Simulation summary

Calculations on monoclinic GeO6Si2 (space group C2, #5) (under biaxial strain of +0.5% in the (010) plane) with GGA-PBE yield a strain normal to the (010) plane of -0.154 %.

Measurements on S2W (P63/mmc) find a bulk modulus of 61 GPa. With vdW-DF-cx, we obtain for tungstenite (S2W) (space group P63/mmc, #194) a bulk modulus of 63 GPa.

With optB88-vdW, we obtain for AuCu3-type Sn3Y a calculated band gap of 0.0 eV.

With GGA-PBEsol, we obtain for rhombohedral CNZr2 (space group R-3m, #166) (-2.25% [11-20] uniaxial strain) a density of states within about 0.2 eV of the Fermi level of 0.254 states/eV per atom, a mean Fermi velocity of 8.172 10⁵ m/s, an energy relative to the unstrained cell of 8.685 meV/atom and a uniaxial stress, positive in tension of -10.03 GPa.

Calculations on tetragonal ordered Ga0.75Al0.25As (space group P-4m2, #115) with PBEsol+D3 yield a volume of 23 Å³ per atom.

Calculations on W4S7Se (space group P3m1) with GGA-PBE yield a calculated smallest direct gap of 1.383 eV.

Calculations on trigonal Cd3SeTe2 (space group P3m1, #156) (under 4.5 GPa) with DFT-LDA yield a lattice constant a of 4.341 Å, a lattice constant c of 10.61 Å, a density of 6.442 g/cm³, a mean distance to the nearest neighbour of 2.629 Å, a shortest distance from Te to its first shell of neighbours of 2.691 Å and a longest distance from Te to its first shell of neighbours of 2.717 Å.

With SevenNet-0 (machine-learned potential), we obtain for monoclinic GeSiW (space group Cm, #8) a shear modulus (Hill average) of 50.09 GPa and a Young's modulus (Hill average) of 136.6 GPa.